InGaZnO₄ in a low-density amorphous state at 5.24 g/cm³, metal with a share of the trapped electrons at an O vacancy holding one H (charge -1; with two electrons trapped on metals) / r2SCAN ΔSCF (remark: not checked against measurements; a learned potential made the glass; without the cell's charged background, about 0.2 eV higher per unit of positive charge; some sites may ionize in a larger cell; most sites are probably less stable than at charge +1) / mean Ga 2p core-level binding-energy shift over 7 Ga sites (relative to the Ga mean in the defect-free film) -0.52 eV / lower end of the range of Ga 2p binding-energy shifts ΔEb at 7 Ga sites (zero at the Ga mean of the film without defects) -0.80 eV / maximum ΔEB(Ga 2p) over 7 Ga-occupied sites, referenced to the mean for Ga in the defect-free film -0.03 eV / mean Zn 2p core-level binding-energy shift over 8 Zn sites (relative to the Zn mean in the defect-free film) 0.06 eV / lower end of the range of Zn 2p binding-energy shifts ΔEb at 8 Zn sites (zero at the Zn mean of the film without defects) -0.43 eV / maximum ΔEB(Zn 2p) over 8 Zn-occupied sites, referenced to the mean for Zn in the defect-free film 0.62 eV